{"formula": "(001)-oriented BaPt3Al4 surface", "sg": "P4/mmm", "xc": "r2SCAN meta-GGA", "surface energy σ [J/m2]": 0.86}
{"formula": "(010)-oriented K2ZnO2 surface", "sg": "Ibam", "xc": "r²SCAN+rVV10", "surface energy σ [J/m2]": 0.52}
{"formula": "(112)-oriented Pt5AlP surface", "sg": "P4/mmm", "xc": "r2SCAN meta-GGA", "surface energy σ [J/m2]": 1.58}
{"formula": "(114)-oriented BaUO4 surface", "sg": "I41/a", "xc": "r²SCAN+rVV10", "surface energy σ [J/m2]": 0.34}